perovskite KVF3; r2SCAN; D_calc: 3.47 g/cm^3; energy relative to competing phases: -22 meV atom⁻¹; crystal binding energy relative to isolated atoms: 4.73 eV/atom
K2CoO3 in C2/m; r2SCAN+rVV10; D_calc: 3.10 g/cm^3; energy relative to competing phases: 50 meV atom⁻¹; crystal binding energy relative to isolated atoms: 4.04 eV/atom
GeBr2Cl in C2/m; r2SCAN+D4; D_calc: 3.27 g/cm^3; energy relative to competing phases: 4 meV atom⁻¹
MnF3 in R3; r2SCAN+U; D_calc: 3.38 g/cm^3; energy relative to competing phases: 114 meV atom⁻¹; vs lab value: MnF3 (triclinic, distorted rhombohedral, P-1): density 3.66 g/cm³ (powder, X-ray diffraction)
VCr2ReB4 in Imm2; PBE; D_calc: 8.90 g/cm^3; energy relative to competing phases: 22 meV atom⁻¹; crystal binding energy relative to isolated atoms: 6.35 eV/atom; Fermi-level density of states: 0.53 per eV per atom
LiMn2P in F-43m; r2SCAN; D_calc: 5.35 g/cm^3; energy relative to competing phases: 322 meV atom⁻¹; crystal binding energy relative to isolated atoms: 3.11 eV/atom; Fermi-level density of states: 0.33 per eV per atom
Ta3Ni6Ga2 in R-3m, without spin polarization; r2SCAN; D_calc: 12.03 g/cm^3; crystal binding energy relative to isolated atoms: 5.51 eV/atom; Fermi-level density of states: 0.619 per eV per atom
La2C3 in I-43d; r2SCAN; D_calc: 6.04 g/cm^3; energy relative to competing phases: 12 meV atom⁻¹; crystal binding energy relative to isolated atoms: 6.44 eV/atom; Fermi-level density of states: 0.46 per eV per atom; vs lab value: density 6.079 g/cm³ (X-ray density)
ScGaS2 in R-3m; r2SCAN; D_calc: 3.54 g/cm^3; crystal binding energy relative to isolated atoms: 4.60 eV/atom
Hf5V2O13 in C2/m; PBE; D_calc: 7.29 g/cm^3; energy relative to competing phases: 105 meV atom⁻¹; crystal binding energy relative to isolated atoms: 7.23 eV/atom
La3Tl in Pm-3m; r2SCAN; D_calc: 7.88 g/cm^3; energy relative to competing phases: 3 meV atom⁻¹; crystal binding energy relative to isolated atoms: 3.79 eV/atom; Fermi-level density of states: 1.13 per eV per atom
Ba2IBrF2 in P4mm; r2SCAN; D_calc: 5.17 g/cm^3; energy relative to competing phases: 7 meV atom⁻¹; crystal binding energy relative to isolated atoms: 4.72 eV/atom
Co4Fe5Ge3O16 in C2; r2SCAN; D_calc: 5.67 g/cm^3; energy relative to competing phases: 22 meV atom⁻¹
SmPd2In in Fm-3m; r2SCAN; D_calc: 9.95 g/cm^3; energy relative to competing phases: 48 meV atom⁻¹; Fermi-level density of states: 0.58 per eV per atom
Li3PrBi2 in P-3m1; PBE; D_calc: 6.66 g/cm^3; energy relative to competing phases: -25 meV atom⁻¹; Fermi-level density of states: 0.07 per eV per atom
Zr2Co3Sn in P-3m1; r2SCAN; D_calc: 8.36 g/cm^3; energy relative to competing phases: 7 meV atom⁻¹; crystal binding energy relative to isolated atoms: 5.17 eV/atom; Fermi-level density of states: 0.16 per eV per atom